First-principles data

Ge1 Si1 Sr1 Zn2 (#107), neutral point defect V_Si, 25 atoms per supercell, pure elements as reference by PBEsol => defect formation energy 0.93 eV
Ba1 Se1 Te1 (#44), neutral point defect Se_Te (4-fold site), 36 atoms per supercell, pure elements as reference by r2SCAN+D4 => defect formation energy 0.22 eV
Nb1 Pt1 Rh1 Zn1 (#119), neutral point defect Hᵢ, 32 atoms per supercell, pure elements as reference by r2SCAN => defect formation energy 0.63 eV
In3 Pd12 Sb1 (#123), neutral point defect Hᵢ, 32 atoms per supercell, pure elements as reference by r2SCAN+SOC => defect formation energy -0.28 eV
Si2Se, neutral Si-on-Se antisite in a sheet, 24-atom cell, Se-rich by SCAN (remark: doubtful: it includes the strain energy of another functional's geometry) => defect formation energy 2.57 eV
Hf1 Ni4 P2 (#136), neutral point defect V_P, 28 atoms per supercell, pure elements as reference by PBEsol => defect formation energy 3.53 eV
ordered CdS₀.₄Se₀.₆ (#119), neutral point defect V_S, 30 atoms per supercell, pure elements as reference by LDA (remark: doubtful: it includes the strain energy of another functional's geometry) => defect formation energy 3.21 eV
ordered Sn₀.₅Si₀.₁₂₅Ge₀.₃₇₅ (#25), neutral point defect V_Sn (site 4 of 4), 32 atoms per supercell, pure elements as reference by PBEsol => defect formation energy 0.47 eV
La3 S8 Y5 (#166), neutral point defect V_La, 32 atoms per supercell, pure elements as reference by optB86b-vdW (remark: doubtful: it includes the strain energy of another functional's geometry) => defect formation energy 1.98 eV
Ga1 Mg1 Pd1 Rh1 (#216), neutral point defect V_Mg, 32 atoms per supercell, pure elements as reference by LDA => defect formation energy 1.73 eV
ordered In₀.₂₅Ga₀.₃₇₅Al₀.₃₇₅Sb (#1), neutral point defect V_In (site 1 of 2), 32 atoms per supercell, pure elements as reference by LDA (remark: doubtful: it includes the strain energy of another functional's geometry) => defect formation energy 2.41 eV
Al1 Mg3 Pt2 Y3 (#157), neutral point defect V_Pt, 54 atoms per supercell, pure elements as reference by rSCAN (remark: doubtful: it includes the strain energy of another functional's geometry) => defect formation energy 3.10 eV
C1 Hf1 Ru3 (#221), neutral point defect V_Ru, 40 atoms per supercell, pure elements as reference by SevenNet-l3i5 (machine-learned potential) => defect formation energy 1.29 eV
ordered In₀.₂₅Al₀.₇₅As (#156), neutral point defect Al_In, 32 atoms per supercell, pure elements as reference by r2SCAN => defect formation energy -0.67 eV
In3 Pd2 Y3 (#157), neutral point defect V_Y, 24 atoms per supercell, pure elements as reference by r2SCAN => defect formation energy 3.06 eV
Ni6 Pt5 (#1), neutral point defect V_Ni (site 5 of 6), 33-atom simulation cell, Ni-rich chemical potentials by HSE06 (remark: doubtful: it includes the strain energy of another functional's geometry) => defect formation energy 1.69 eV
CaLa3Se4 (Cmmm), neutral Se interstitial, 32-atom cell, from the pure elements by HSE06 (remark: doubtful: it includes the strain energy of another functional's geometry) => defect formation energy 0.51 eV
ordered Ta₀.₅Nb₀.₅CuAl (#38), neutral point defect Al_Cu (site 2 of 3), 36 atoms per supercell, pure elements as reference by HSE06 (remark: doubtful: it includes the strain energy of another functional's geometry) => defect formation energy -0.24 eV
Pt1 S4 Sn1 (#156), neutral point defect Snᵢ, 24 atoms per supercell, pure elements as reference by rev-vdW-DF2 => defect formation energy 0.88 eV
La2Rh3Ge (R-3m), neutral Rh-on-Ge antisite, 24-atom cell, from the pure elements by PBEsol => defect formation energy 1.05 eV
AgNi5Te8 (I-4m2), neutral Ag-on-Ni antisite (4-fold site), 28-atom cell, from the pure elements by LDA => defect formation energy 0.16 eV
Se1 Si3 Te4 Y8 (#166), neutral point defect Cᵢ, 32 atoms per supercell, pure elements as reference by rMS-RPBEl (remark: doubtful: it includes the strain energy of another functional's geometry) => defect formation energy 1.86 eV
Fe9 Hf2 Sc1 (#166), neutral point defect Hf_Fe (site 2 of 3), 36 atoms per supercell, pure elements as reference by PET-OMat-S (machine-learned potential) => defect formation energy 0.56 eV
ordered Si₀.₅Ge₀.₅ (#186), neutral point defect V_Ge (site 1 of 3), 36-atom simulation cell, Ge-rich chemical potentials by TM (remark: doubtful: it includes the strain energy of another functional's geometry) => defect formation energy 3.32 eV